DFT results

With HSE06, we obtain for a random alloy of InV0.75P0.25O4 (space group Cmcm) a calculated E$_{gap}$ of 4.70 eV. Calculations on a statistically disordered mixed crystal of AgAlS$_{0.208}$Te$_{1.792}$ (space group I$\bar{4}$2d) with HSE06 yield a calculated E$_{gap}$ of 2.04 eV.